| Compound | Case | Functional | Remark | Infrared intensity (per cell, field normal to the surface) [km/mol] |
|---|---|---|---|---|
| α-cristobalite SiO2(101) with a single-silanol density of 4.9 nm⁻² | band of the Si-O stretch of OH bonded to Hf and Si (one mode per cell) at the reacting site before the step O-HfCl3* + H → O-HfCl2* + HCl (earlier: HfCl4 binds at O-H and loses Cl as HCl), 1.6 nm² supercell | DFT-PBEsol | not checked against measurements; less sure, as it couples to atoms that were held | 31 |